First-principles data

Calculations on CrAsO4 (#65) with r2SCAN+U yield an electrons per atom (filled shells, Cr 3d) of 4.1, a band centre from the valence band top (filled shells, Cr 3d) of -2.47 eV, an electrons per atom (filled shells, As 4s) of 0.7, a band centre from the valence band top (filled shells, As 4s) of -10.93 eV, an electrons per atom (filled shells, As 4p) of 1.2 and a band centre from the valence band top (filled shells, As 4p) of -6.92 eV.
Calculations on DyRhGe (#62) with DFT (r2SCAN) yield an electrons per atom (filled shells, Dy 5d) of 2.1, a band centre from the Fermi level (filled shells, Dy 5d) of -2.59 eV, an electrons per atom (filled shells, Rh 4d) of 8.3, a band centre from the Fermi level (filled shells, Rh 4d) of -2.72 eV, an electrons per atom (filled shells, Ge 4s) of 1.3 and a band centre from the Fermi level (filled shells, Ge 4s) of -9.22 eV.
With r2SCAN+rVV10, we obtain for TbZrSb (#139) a colour CIELAB (L*) of 72, a colour CIELAB (a*) of 2, a colour CIELAB (b*) of 0.00 and a colour CIELAB (C*) of 2.
Calculations on Sc6SbP3S2 (#12) with DFT (r2SCAN) yield a volume of 20 Å³ per atom.
With hybrid DFT (HSE06), we obtain for SrCoRuO5 (#15) a calculated band gap of 1.6 eV.
With DFT (r2SCAN), we obtain for BaPd5As3 (Cmcm) a field gradient Vzz (Ba) of 6.68 ×10²¹ V/m², a field gradient's asymmetry (Ba) of 0.04, a quadrupole coupling size (Ba) of 38.1 MHz and a highest NQR line (Ba) of 19.1 MHz.
Calculations on La8Co2Ag3 (#12) with DFT (r2SCAN) yield an electrons per atom (filled shells, La 5d) of 2.3, a band centre from the Fermi level (filled shells, La 5d) of -1.38 eV, an electrons per atom (filled shells, La 4f) of 0.2, a band centre from the Fermi level (filled shells, La 4f) of -1.32 eV, an electrons per atom (filled shells, Co 3d) of 7.9 and a band centre from the Fermi level (filled shells, Co 3d) of -1.72 eV.
Calculations on VFe5Al4 (#123) with DFT (r2SCAN) yield a field gradient Vzz (V) of 2.38 ×10²¹ V/m², a field gradient's asymmetry (V) of 0.00, a quadrupole coupling size (V) of 2.99 MHz and a highest NQR line (V) of 0.642 MHz.
Calculations on Ru-99 Mossbauer data on WMnRu2 (#225) with DFT (r2SCAN) yield an isomer shift against Ru metal (Ru) of -0.11 mm/s and a quadrupole coupling (Ru) of 0.00 mm/s.
Calculations on C6H16N6NiS2 (#2) with r2SCAN+rVV10 yield an electrons per atom (filled shells, Ni 3d) of 8.7, a band centre from the valence band top (filled shells, Ni 3d) of -1.21 eV, an electrons per atom (filled shells, C 2p) of 2.7, a band centre from the valence band top (filled shells, C 2p) of -6.20 eV, an electrons per atom (filled shells, N 2p) of 3.4 and a band centre from the valence band top (filled shells, N 2p) of -5.48 eV.
Calculations on Na3Sr2PaSe6 (#12) with r2SCAN+rVV10 yield a calculated least direct gap of 1.89 eV and a calculated band gap with spin-orbit coupling of 1.77 eV.
With r2SCAN+rVV10, we obtain for Th2H2TeS2 (#166) a calculated least direct gap with spin-orbit coupling of 2.77 eV.
Calculations on V2C (Pbcn) with DFT (r2SCAN) yield a unscreened plasma energy of free electrons of 2.51 eV, a least unscreened plasma energy over polarisations of 2.07 eV, a lowest plasmon of 16.21 eV, a sunlight absorbed by an opaque piece of 41 %, a daylight through a 10 nm film of 18 % and a width of hyperbolic range of 0.00 eV.
Calculations on Rb3CuNi2F9 (#12) with r2SCAN+U yield a hole mass (at 2° from [10−1]) of 22 m_e and a hole mass (along b) of 28 m_e.
With r2SCAN+U+rVV10 shifted to the HSE06 gap, we obtain for Na2MnBr2Cl2 (#65) a refractive index at long wavelengths of 1.73, an electronic permittivity of 2.99, a refractive index at 589 nm of 1.76, a birefringence at long wavelengths of 0.028, a birefringence at 589 nm of 0.033 and a Abbe number of 37.
With DFT (r2SCAN), we obtain for Yb3Re2O10 (#12) a volume of 12 Å³ per atom.